DFT results

Lu₂Ni₂Al [Immm] was studied in r2SCAN with spin–orbit coupling (remark: not checked against measurements), where its product ρλ of resistivity and mean free path (constant mean free path, along a) equals 9.26 ×10⁻¹⁶ Ω m², its product ρλ of resistivity and mean free path (constant mean free path, along b) equals 28.6 ×10⁻¹⁶ Ω m², its product ρλ of resistivity and mean free path (constant mean free path, along c) equals 13.4 ×10⁻¹⁶ Ω m² and its product ρλ of resistivity and mean free path (constant mean free path, averaged over directions) equals 13.8 ×10⁻¹⁶ Ω m².
CoPtO₂ delafossite was studied in TASK (remark: not checked against measurements), where its product ρλ of resistivity and mean free path (constant mean free path, along a) equals 14.9 ×10⁻¹⁶ Ω m², its product ρλ of resistivity and mean free path (constant mean free path, along c) equals 48900 ×10⁻¹⁶ Ω m² and its product ρλ of resistivity and mean free path (constant mean free path, averaged over directions) equals 22.4 ×10⁻¹⁶ Ω m².
LuAlSi [Cmcm] was studied in HSE06 (remark: not checked against measurements), where its product ρλ of resistivity and mean free path (constant mean free path, along a) equals 12.5 ×10⁻¹⁶ Ω m², its product ρλ of resistivity and mean free path (constant mean free path, along b) equals 30.0 ×10⁻¹⁶ Ω m², its product ρλ of resistivity and mean free path (constant mean free path, along c) equals 21.1 ×10⁻¹⁶ Ω m² and its product ρλ of resistivity and mean free path (constant mean free path, averaged over directions) equals 18.7 ×10⁻¹⁶ Ω m².
Within RPBE, TiRuP [P6̄2m] (remark: not checked against measurements; the phonons aren't converged; the lattice has imaginary phonons at 295 K in one or more functionals) is found to have a product ρλ of resistivity and mean free path (constant mean free path, along a) of 28.9 ×10⁻¹⁶ Ω m², a product ρλ of resistivity and mean free path (constant mean free path, along c) of 7.40 ×10⁻¹⁶ Ω m² and a product ρλ of resistivity and mean free path (constant mean free path, averaged over directions) of 14.7 ×10⁻¹⁶ Ω m².